Simulation summary

## AlIn2P3 (C222_1)
r2SCAN results
lowest ω_opt(Γ) (< 0 if imaginary): 69.44 1/cm
mean κ_lat (T = 300 K): 26.93 W/mK
isotopically pure lattice thermal conductivity κ_pure at room temperature, averaged over x, y and z: 27.00 W/mK

## ordered ZrSe1.5Te0.5 (P-6m2), on the lattice of Nb2Se3Te
MS2 results
DOS within ~0.4 eV of EF: 0.524 states/eV per atom

## RbHS (Cmcm), +2% biaxial strain in the (001) plane, other dimensions held
LDA results
calculated bandgap energy: 2.83 eV

## AlPd5Ge (P4/mmm)
PBEsol results
DOS within ~0.2 eV of EF: 0.353 states/eV per atom
G_VRH: 66.92 GPa
Young's modulus (Voigt–Reuss–Hill average): 178.6 GPa
elastic constant C11: 242.1 GPa
elastic constant C12: 143.7 GPa
elastic constant C13: 152.6 GPa

## WGeO4 (I4_1md)
PET-OMAD-S (machine-learned potential) results
mean atomic volume: 10.7 Å³ per atom

## AuPtScMg (F-43m)
HSE06 results
DOS within ~0.2 eV of EF: 0.413 states/eV per atom
Fermi-surface average of vF: 9.732 10⁵ m/s
G_VRH: 39.84 GPa
Young's modulus (Voigt–Reuss–Hill average): 107.2 GPa
elastic constant C11: 149.3 GPa
elastic constant C12: 99.56 GPa

## MoN (molybdenum mononitride) (P6_3/mmc)
LDA results
DOS within ~0.2 eV of EF: 0.367 states/eV per atom

## TaTi2N3 (Immm)
r2SCAN results
mean atomic volume: 9.9 Å³ per atom

## HgCs4P2 (R-3m)
PBEsol results
bulk modulus: 14 GPa

## Cu4Pd (I4/m), +0.75% uniaxial strain along [001]
OFR2 results
DOS within ~0.2 eV of EF: 0.322 states/eV per atom
E_strained − E_unstrained: 0.205 meV/atom
applied uniaxial stress (σ > 0 for tension): 0.567 GPa

## FeCsF6 (R-3m)
LDA+U results
electron band mass: 3.21 m_0

## Zn2PBr (I-42d)
PBEsol results
G_VRH: 19.07 GPa
Young's modulus (Voigt–Reuss–Hill average): 50.51 GPa
elastic constant C11: 60.38 GPa
elastic constant C12: 40.09 GPa
elastic constant C13: 39.34 GPa

## SnCsH (Ama2), +2.25% shear strain between [010] and [100]
PET-MAD-S 1.6 (machine-learned potential) results
lowest ω_opt(Γ) (< 0 if imaginary): 32.69 1/cm

## NbTi (I4/mmm)
HSE06 results
calculated bandgap energy: 0.00 eV

## Cu2AgNi (I-4m2)
r2SCAN results
bulk resistivity at room temperature: 3.0 uOhm cm

## AlMoB4 (P6/mmm), -0.8% uniaxial strain along [1-100]
PBEsol results
mean atomic volume: 8.5 Å³ per atom

## InGaZnO4 (IGZO) (R3m), +1% biaxial strain in the (0001) plane
vdW-DF-C09 results
mean atomic volume: 12.0 Å³ per atom

## CuTi2 (P2_1/m)
PBEsol results
Debye temperature derived from elastic moduli: 335.6 K

## anti-CdI2-type tantalum hemicarbide
SCAN+rVV10 results
remark: doubtful
Fermi-surface average of vF: 4.496 10⁵ m/s

## NbBiBa2O6 (R-3), +1% biaxial strain in the (0001) plane
r2SCAN+D3(BJ)-ATM results
E_strained − E_unstrained: 2.307 meV/atom
mean in-plane normal stress in the tension-positive convention: 2.355 GPa

## CaInO6I (P312)
GAM results
lowest ω_opt(Γ) (< 0 if imaginary): 101.1 1/cm
mean electronic dielectric constant ε∞: 3.455
direction-averaged n(0): 1.859
optical birefringence (extraordinary minus ordinary): -0.161

## PtTa5 (C2/m), +0.75% biaxial strain in the (100) plane
r2SCAN results
cell length a: 10.18 Å
b-axis length: 3.397 Å
c-axis lattice parameter: 6.449 Å
crystallographic density Dx: 17.33 g/cc
nearest-neighbor distance averaged over all atoms: 2.825 Å
shortest Ta–neighbor distance in the first coordination shell: 2.821 Å

## Zr2ScZn (P4mm)
PBEsol results
DOS within ~0.2 eV of EF: 1.109 states/eV per atom
Fermi-surface average of vF: 2.021 10⁵ m/s
G_VRH: 33.86 GPa
Young's modulus (Voigt–Reuss–Hill average): 89.95 GPa
elastic constant C11: 124.0 GPa
elastic constant C12: 54.11 GPa

## ordered Rb0.5Na0.5CaP (P4mm)
r2SCAN results
E_form: -0.90 eV per atom